Simulation summary

PBEsol ΔSCF on r2SCAN geometries run on cubic ZnS, vacancy–Cl complex (Vac_S–Cl_S), charge +1, atom: S with 4 Zn at 2.26 to 2.36 Å, 3.8 Å from the defect (remark: such values missed their lab check, which had only other elements) finished: change in sulfur 2p binding energy from its perfect-crystal value = 0.41 eV
PBEsol ΔSCF on r2SCAN geometries run on molybdenite (MoS2) (space group P63/mmc), Nb–F complex (Nb_Mo–F_S), 2H polytype, at the measured lattice, charge 0, atom: S with 2 Mo at 2.41 to 2.42 Å and 1 Nb at 2.43 Å, 2.4 Å from the defect (remark: such values missed their lab check, which had only other elements) finished: change in sulfur 2p binding energy from its perfect-crystal value = -0.23 eV
HSE06 ΔSCF on HSE06+D3(BJ) geometries run on amorphous HfO2 on monolayer WS2, S atom (bonded to 3 W at 2.36 to 2.38 Å; 3.2 Å from the defect's centre; 1.4 Å into the monolayer WS2 from the other interface) at an S vacancy (charge -1; spin moment 1 μB; 1.5 Å into the monolayer WS2 from the interface) in a stack (remark: atoms' shifts narrowly missed their lab check; one small model of the interface; the mean of any spin-split line) finished: XPS binding-energy shift of S 2p from the same atom's defect-free value = -0.57 eV
r2SCAN ΔSCF run on GaN, S–Li complex (S_N–Li_Ga), charge -1, atom: S with 1 Li at 2.22 Å and 3 Ga at 2.22 to 2.23 Å, part of the defect (remark: such values missed their lab check, which had only other elements) finished: S 2p binding energy minus that of sulfur substituting for nitrogen in charge state +1 = -1.36 eV, initial-state S 2p binding-energy shift with respect to the S_N defect with charge +1 = -1.43 eV, final-state contribution to the S 2p core-level shift relative to S on the N site in charge state +1 = 0.07 eV